First-principles data

Ta$_2$BiInO$_8$ [P$\bar{1}$, no. 2] / PBEsol (remark: without LO-TO splitting) / top zone-centre optical mode: 856 cm^-1
SiGe$_7$ [P$\bar{4}$m2, no. 115] / PET-OMAD-S (machine-learned potential) (remark: without LO-TO splitting) / top zone-centre optical mode: 381 cm^-1
Sn$_2$Cd$_2$S$_3$Se [Cm, no. 8] / SevenNet-l3i5 (machine-learned potential) (remark: without LO-TO splitting) / top zone-centre optical mode: 240 cm^-1
In$_3$ZnAsTe$_4$ [P1, no. 1], in the ZnIn$_3$AsSe$_4$ lattice / PBEsol (remark: without LO-TO splitting) / top zone-centre optical mode: 266 cm^-1
BiZnI [Cmcm, no. 63], ε_[001] = -0.8%, uniaxial / LDA (remark: without LO-TO splitting) / top zone-centre optical mode: 200 cm^-1
TiAl3-type InPd$_3$ [I4/mmm, no. 139] / optB88-vdW (remark: without LO-TO splitting) / top zone-centre optical mode: 196 cm^-1
TlYSSe [P$\bar{6}$m2, no. 187], ε_[0001] = -1.2%, uniaxial / HSE06 (remark: without LO-TO splitting) / top zone-centre optical mode: 285 cm^-1
zirconium ditelluride [P6$_3$mc, no. 186], in the TiTe$_2$ lattice / rVV10 (remark: without LO-TO splitting) / top zone-centre optical mode: 230 cm^-1
SnGe$_5$Se$_5$Te [P3m1, no. 156], at p = 1.5 GPa / B3LYP (remark: doubtful: it relaxed to a cell whose proportions differ from the given one's by over 8%; without LO-TO splitting) / top zone-centre optical mode: 212 cm^-1
Pd2CuAl [I4/mmm] / GAM (remark: without LO-TO splitting) / top zone-centre optical mode: 288 cm^-1
tellurium disulfide [R$\bar{3}$m, no. 166], -3% biaxial (0001) strain at constant perpendicular cell length / r²SCAN+D3(BJ) (remark: without LO-TO splitting) / top zone-centre optical mode: 323 cm^-1
BiSc$_4$Sb$_3$Te$_4$ [I4mm, no. 107], in the Sc$_4$BiSb$_3$Se$_4$ lattice / PET-OMat-S (machine-learned potential) (remark: without LO-TO splitting) / top zone-centre optical mode: 273 cm^-1